DFT (PBEsol) run on intermetallic ScZrTc₂ (No. 225) finished: magnetic moment = 0.0 μB/atom
DFT (r2SCAN) run on scandium osmium carbide ScOs₃C (No. 221) finished: shear modulus = 182 GPa, Young's modulus = 454 GPa
AMSET without the carriers' screening of phonons (r²SCAN's bands fitted to HSE06's, with spin-orbit coupling) run on magnesium tin antimonide Mg₇Sn₂Sb₂ (No. 166), temperature: 300, bands: hse06, carriers: electrons, doping: 19 finished: mobility of electrons at 300 K by AMSET = 181 cm²/(V s), mobility of electrons at 300 K by AMSET along the second-best axis = 202 cm²/(V s), share of polar phonons in the pure crystal's scattering of electrons at 300 K = 91 %, rate at which polar phonons scatter electrons in the pure crystal at 300 K = 38.1 per ps, mobility with 10¹⁹ electrons per cm³ at 300 K by AMSET = 142 cm²/(V s), conductivity with 10¹⁹ electrons per cm³ at 300 K by AMSET = 234 S/cm
DFT (r2SCAN) run on LiSrPO₄ (No. 159) finished: magnetic moment = 0.0 μB/atom